{"formula": "reduced-density amorphous InGaZnO4 (ρ = 4.75 g cm⁻³)", "case": "Ga atom (neighbours O at 1.81, 1.85 and 1.87 Å; H at 1.62 Å; nearest metal Zn at 2.71 Å; 1.62 Å from the defect) at an O vacancy holding two H (charge +2; as one H on metal and a hydroxyl; the missing O was bonded to 2 In and 1 Ga; nearest metals Ga at 1.7 Å, In at 2.0 Å, In at 2.3 Å, In at 3.6 Å and Zn at 4.6 Å)", "xc": "r²SCAN", "remark": "not checked against measurements; a learned potential made the glass; without the cell's charged background, about 0.2 eV higher per unit of positive charge; with the core hole its sign may differ", "Ga 1s binding energy shift in the initial-state approximation, relative to the Ga mean in the pristine film [eV]": 0.31, "initial-state chemical shift of the Ga 1s XPS binding energy from the same atom's defect-free value [eV]": 0.47}